First-principles data

(010)-oriented Hf3PTe3 surface (#11), 9.6-Å-thick slab by rev-vdW-DF2 (remark: doubtful: it includes the strain energy of another functional's geometry) → E_surf 1.16 J/m^2
(100)-oriented Ta2Pt surface (#140), 12.7-Å-thick slab by DFT (r2SCAN) → E_surf 2.75 J/m^2
(11-20)-oriented Cr2SbTe6 surface (#162), 14.0-Å-thick slab by hybrid DFT (HSE06) (remark: not the ground state; doubtful: it includes the strain energy of another functional's geometry) → E_surf 0.44 J/m^2
(001)-oriented TiPtAu surface (#129), 8.5-Å-thick slab by AM05 (remark: doubtful: it includes the strain energy of another functional's geometry) → E_surf 2.04 J/m^2